The (10-10) surface of FePd in R-3m (6.3 Å film) was studied in GGA-PBE, where its density of states within about 0.2 eV of the Fermi level equals 0.846 states/eV per atom, its spin polarisation near the Fermi level equals -63.17 % and its largest spin moment on one atom equals 3.041 μB. A nanosheet of CoSBr in Pmmn (layer count 1) was studied in vdW-DF-cx, where its density of states within about 0.2 eV of the Fermi level equals 0.303 states/eV per atom. The (1 1 0) surface plane of γ-titanium aluminide (film thickness 8.0 Å) was studied in WC, where its density of states within about 0.2 eV of the Fermi level equals 1.111 states/eV per atom. The (0 0 1) surface plane of marcasite chromium diantimonide (film thickness 6.3 Å) was studied in GGA-PBEsol (remark: not the ground state), where its density of states within about 0.2 eV of the Fermi level equals 0.584 states/eV per atom, its spin polarisation near the Fermi level equals 0.58 % and its largest spin moment on one atom equals 3.410 μB. The (0 1 0) surface plane of WGeSi in Fmm2 (film thickness 14.0 Å) was studied in r²SCAN, where its density of states within about 0.2 eV of the Fermi level equals 0.507 states/eV per atom. The (1 0 0) surface plane of PtNiSi in I-4m2 (film thickness 5.8 Å) was studied in GGA-PBEsol, where its density of states within about 0.2 eV of the Fermi level equals 0.298 states/eV per atom. Within r²SCAN, the (10-10) surface plane of vanadium aluminum carbide MAX phase in P6<sub>3</sub>/mmc (film thickness 12.5 Å) is found to have a density of states within about 0.2 eV of the Fermi level of 0.667 states/eV per atom. The (0 0 1) surface plane of monoclinic Cr<sub>3</sub>Se<sub>4</sub> (film thickness 17.2 Å) was studied in GGA-PBEsol, where its density of states within about 0.2 eV of the Fermi level equals 0.368 states/eV per atom, its spin polarisation near the Fermi level equals 95.30 % and its largest spin moment on one atom equals 3.619 μB.